Simulation summary

free-standing 2H-WS$_{2}$ monolayer containing P_S next to V_S in the opposite S sublayer by HSE06 hybrid DFT (remark: not checked against measurements) → E$_{bind}$ (neutral pair from neutral constituents, > 0 is attractive) 0.18 eV
Co_W+V_Se defect complex in free-standing 2H-WSe$_{2}$ single layer by HSE06 hybrid DFT (remark: not checked against measurements) → E$_{bind}$ (neutral pair from neutral constituents, > 0 is attractive) 1.50 eV
Nb on Mo's site beside O on S's site in free-standing monolayer 2H-MoS2 by r2SCAN+rVV10 (remark: not checked against measurements) → E$_{bind}$ (neutral pair from neutral constituents, > 0 is attractive) 0.32 eV
Ta_Mo+V_Se defect complex in free-standing 2H-MoSe$_{2}$ single layer by HSE06 hybrid DFT (remark: not checked against measurements) → E$_{bind}$ (neutral pair from neutral constituents, > 0 is attractive) 0.12 eV